First-principles data

## Al$_{4}$As$_{3}$Ga$_{2}$P$_{3}$ (space group No. 6)
MACE-MPA-0+D3(BJ) (machine-learned potential) results
elastic Debye temperature: 391.0 K

## C$_{6}$H$_{10}$S$_{2}$ (space group No. 14), +0.75% biaxial strain in the (001) plane
HSE06+D3 results
longest distance from C to its first shell of neighbours: 1.095 Å